Calculated properties

r2SCAN predicts that a nitrogen–gallium divacancy (V_N–V_Ga) in wurtzite gallium nitride in P63mc, #186 (charge 0, atom: Ga with 4 N at 1.86 to 2.00 Å, 3.1 Å from the defect) has a Bader charge of Ga (ground state) of 1.62 e and a change in the Bader charge of Ga (from the perfect crystal) of 0.01 e.